1. gaseous SbHCl2: PBE0-D3(BJ) permanent electric dipole moment 2.61 D, energy of the highest occupied molecular orbital -8.00 eV, calculated frontier orbital energy gap 6.11 eV, ZPVE 24.3 kJ mol⁻¹, molar entropy under standard conditions of pressure, 298 K 314 J/(mol K), strongest IR band position (harmonic) 1938 cm^-1
2. gaseous SiHI2CH2CH3: ωB97X-D3(BJ) magnitude of the dipole moment 1.95 D